Computed values

Crystal; Case; Theory; Remark; log10 of the equilibrium fractional coverage by the intact molecule at 250 °C, ignoring reactions
amorphous SiO2 with 4.1 OH/nm²; "trichloro(cyclopentadienyl)hafnium adsorbed on a full inhibitor layer of (dimethylamino)trimethylsilane (bound by SiMe3(NMe2) + H* → SiC3H9* + C2H7N; 2.8 per nm²), less one molecule per cell,, 1.45 nm² slab cell, gas phase at 10 Pa"; transition-state theory on optB88-vdW//r2SCAN+rVV10; "not checked against measurements; one patch of a glass that a learned potential made; the slab has a lower form; with estimated vibrations"; -5.5
bare Cu(111) slab; "tricarbonyl(trimethylenemethane)ruthenium adsorbed on a full inhibitor layer of butylphosphonic acid (bound by BuPO3H2 → PC4H10O3* + ½ H2; 5.4 per nm²), 1.48 nm² slab cell, gas phase at 10 Pa"; transition-state theory on r2SCAN+rVV10; "not checked against measurements; with estimated vibrations"; -10.8
amorphous HfO2 with 6.7 OH/nm²; "(cyclopentadienyl)tris(dimethylamido)hafnium adsorbed on a full inhibitor layer of butylamine (bound by BuNH2 + OH* → C4H10N* + H2O; 4.2 per nm²), 1.19 nm² slab cell, gas phase at 10 Pa"; transition-state theory on r2SCAN+rVV10; "not checked against measurements; one patch of a glass that a learned potential made; with estimated vibrations"; -8.0
(3 NH2 + 1 NH3) per 4 top Al atoms on AlN(0001); 3-hexyne adsorbed, 1.00 nm² slab cell, gas phase at 10 Pa; transition-state theory on optB88-vdW//r2SCAN+rVV10; "not checked against measurements; the polar slab has an unscreened field"; -7.0
amorphous TiO2 with 4.1 OH/nm²; "H2 adsorbed on a full inhibitor layer of aniline (bound by aniline + OH* → C6H6N* + H2O; 2.7 per nm²), 1.46 nm² slab cell, gas phase at 10 Pa"; transition-state theory on r2SCAN+rVV10; "this method missed its lab check on layers' densities and losses; one patch of a glass that a learned potential made"; -7.4
TiN(100) (clean surface); "bis(tert-butylimido)bis(dimethylamido)molybdenum adsorbed on a full inhibitor layer of ethanol (bound by EtOH → C2H5O* + ½ H2; 6.7 per nm²), less one molecule per cell,, 1.78 nm² slab cell, gas phase at 10 Pa"; transition-state theory on r2SCAN+rVV10; "not checked against measurements; with estimated vibrations"; -9.8
amorphous Al2O3 with 7.2 OH/nm²; "isopropoxodimethylaluminium adsorbed on a full inhibitor layer of acetic acid (bound by AcOH + OH* → C2H3O2* + H2O; 5.4 per nm²), less one molecule per cell,, 1.11 nm² slab cell, gas phase at 10 Pa"; transition-state theory on ωB97M-V//r2SCAN+rVV10; "not checked against measurements; one patch of a glass that a learned potential made; the reference layer relaxed to a lower form; the slab has a lower form; with estimated vibrations"; -1.0
bare W(110) slab; "Hf(NO3)4 adsorbed on a full inhibitor layer of aniline (bound by aniline → C6H6N* + ½ H2; 2.0 per nm²), less one molecule per cell,, 1.48 nm² slab cell, gas phase at 10 Pa"; transition-state theory on optB88-vdW//r2SCAN+rVV10; "not checked against measurements; the adsorbed precursor is ionized, so this holds only at about one per cell; with estimated vibrations"; -4.8